Simulation summary

We ran sX-LDA on AuAgIn (P4/nmm, no. 129) and found that its calculated band gap is 0.00 eV.